- Si2Cl6 adsorbed on Si-terminated tetragonal MoSi2(112) precovered with 2.4 (CH3)3CN per nm², 1.65 nm² cell: rev-vdW-DF2 (remark: this method missed its lab check on clean surfaces) adsorption energy E_ads (negative = bound) -0.52 eV
- ferroelectric orthorhombic HfO2, La_Hf-H_i complex, charge -1, spin 1/2, about C1 symmetry: DD-PBE0 on HSE06 geometries (remark: this charge is never the stable one; the electron may be partly the host's own) net spin magnetization summed over all H sites 0.50 electrons, net spin magnetization summed over all Hf sites 0.06 electrons, net spin magnetization summed over all La sites 0.01 electrons, net spin magnetization summed over all O sites 0.43 electrons